Calculated properties

Within DFT-HSE06, Ba18K18Sb17Te in R3m, no. 160 is found to have a calculated E_LUMO − E_HOMO of 0.000 eV.
Within r²SCAN+D3(BJ), a Nb(Cu) center in copper(II) oxide in P4_2/mmc, no. 131 (1 in 16) (remark: doubtful: a missing or small moment may come from starting with too little spin, or none) is found to have a density of states within about 0.4 eV of the Fermi energy of 0.595 states/eV per atom.
Within DFT-HSE06, a neutral Au vacancy in AgAuS2 in P21/c (32-atom cell, from the pure elements) (remark: doubtful: it includes the strain energy of another functional's geometry) is found to have a formation energy of 3.02 eV.
AlSeCl in P3m1, no. 156 was studied in HSE06+D3, where its elastic stiffness constant C44 equals 2.49 GPa and its ν (Hill average) equals 0.272.
Within DFT-PBEsol, a neutral Mo(W) center (next to 2 Mo and 6 W) in MoW8 in I4/mmm, no. 139 (27-atom cell, W-rich) is found to have a formation energy of 0.01 eV.
A neutral Pt(Se) center (next to 1 Pt and 2 Ti) in PtTiS2Se2 in Pm, no. 6 (24-atom cell, from the pure elements) was studied in rev-vdW-DF2 (remark: doubtful: it includes the strain energy of another functional's geometry), where its formation energy equals 1.50 eV.
Within N12, the (100) surface of H2MnOCl2 in Pnma (13.3 Å film) (remark: doubtful: it includes the strain energy of another functional's geometry) is found to have a surface energy γ of 0.13 J m⁻².
A neutral Nb vacancy (site 5 of 5) in Nb12MoAl3 in Pmmm (32-atom cell) was studied in DFT-PBEsol, where its density of states within about 0.4 eV of the Fermi energy equals 0.977 states/eV per atom.
A Ga(Ge) center in TaLaGe in P4/nmm, no. 129 (1 in 8) was studied in r²SCAN+SOC, where its density of states within about 0.4 eV of the Fermi energy equals 0.726 states/eV per atom.
Ni4Pt in I4/m, no. 87 was studied in PBEsol+DMFT, where its largest persistent d-electron local moment in the paramagnet equals 0.331 μ_B and its max. d-shell μ_inst equals 1.052 μ_B.
A Ge(Al) center (site 3 of 3) in Al12Sr in C2/m, no. 12 (1 in 24) was studied in r²SCAN+SOC, where its density of states within about 0.4 eV of the Fermi energy equals 0.391 states/eV per atom.
Within DFT-PBEsol, a neutral Ge vacancy (11-fold site) in Ti2Fe3Ge2 in R3m (28-atom cell) is found to have a mean radial displacement of the defect's first coordination shell (positive outward) of -0.079 angstrom and a largest host-atom relaxation distance of 0.339 angstrom.
Fe3W2P in P6_3/mmc, no. 194 was studied in PBEsol+DMFT, where its largest persistent d-electron local moment in the paramagnet equals 0.796 μ_B, its max. d-shell μ_inst equals 1.910 μ_B and its mass enhancement m*/m equals 1.962.
RhSrO6I in P312, no. 149 was studied in MACE-MPA-0 (machine-learned potential), where its elastic stiffness constant C44 equals 28.25 GPa, its ν (Hill average) equals 0.301, its speed of sound (longitudinal, polycrystalline) equals 4.952 km/s, its transverse acoustic velocity vT in polycrystalline form equals 2.643 km/s and its ΘD (elastic) equals 358.2 K.
silver hexafluoroantimonate(V) in Fm-3m, no. 225 was studied in DFT-HSE06 (remark: doubtful: it includes the strain energy of another functional's geometry), where its E_f equals -2.14 eV per atom.
Within DFT-r2SCAN, a neutral In(Ni) center (next to 2 Au, 3 In and 3 Sn) in SnNiAuIn in P3m1, no. 156 (36-atom cell, from the pure elements) is found to have a formation energy of 1.20 eV.
Within rev-vdW-DF2, Cu2C3S3 in P-1, no. 2 is found to have a density of states within about 0.4 eV of the Fermi energy of 0.227 states/eV per atom.
A (311)-oriented film of elemental silver (about 10 Å thick, with Pt for the outermost Ag) was studied in DFT-HSE06, where its density of states within about 0.2 eV of the Fermi energy equals 0.306 states/eV per atom.
CrAsS4 in C2/m was studied in PBEsol+U+SOC, where its calculated band gap equals 0.59 eV.
A Sb(Se) center in Pt2TiS5Se in P3m1, no. 156 (1 in 4) was studied in DFT (LDA), where its calculated E_LUMO − E_HOMO equals 0.000 eV.
An Ir(W) center in tungsten diarsenide in C2/m, no. 12 (1 in 12) was studied in PET-OMat-S (machine-learned potential), where its energy of substitution equals 0.64 eV.
A neutral Li(i) center in ordered In0.375Ga0.625Se0.75S0.25 in P3m1, no. 156 (48-atom cell, from the pure elements) was studied in optB88-vdW (remark: doubtful: it includes the strain energy of another functional's geometry), where its formation energy equals -0.52 eV.
A neutral Pt vacancy in SrPt2Zn4 in P42/mnm (28-atom cell) was studied in AM05, where its density of states within about 0.4 eV of the Fermi energy equals 0.315 states/eV per atom.
A neutral Br(Hg) center (site 3 of 3) in Hg5O4Br2 in Ibam, no. 72 (44-atom cell, from the pure elements) was studied in DFT-HSE06 (remark: doubtful: it includes the strain energy of another functional's geometry), where its formation energy equals 2.48 eV.
Within DFT (LDA), Pb substituting for Ca in CaYS2 in R-3m (1 in 7) is found to have a density of states within about 0.4 eV of the Fermi energy of 0.374 states/eV per atom.
Within DFT (LDA), GaMgBa in P4/nmm, no. 129 is found to have a density of states within about 0.4 eV of the Fermi energy of 0.767 states/eV per atom.
Within DFT-PBEsol, a C(B) center in CaB12Sn in Fm-3m, no. 225 (1 in 48) is found to have an energy of substitution of 0.62 eV.
Within DFT-HSE06, Pb substituting for Sb in Cu5Sb in C2/m (1 in 6) (remark: doubtful: it includes the strain energy of another functional's geometry) is found to have an energy of substitution of 0.66 eV.
A (0 0 1) slab of RuTa11 in Immm, no. 71 (20.6 Å film) was studied in DFT-r2SCAN, where its work function equals 4.84 eV.
Fe2RuB3 in R32 was studied in PET-OMat-S (machine-learned potential), where its E_f equals -0.19 eV per atom.
Within WC, a (0 1 0) slab of AuPdCa2 in P2_1/m, no. 11 (4.5 Å film) is found to have a work function of 2.66 eV.
Within DFT-PBEsol, a (100)-oriented film of CrMoW (about 9 Å thick (on the ordered crystal's own axes), with Mn for the outermost Cr) is found to have a net magnetization of 0.23 μB per atom.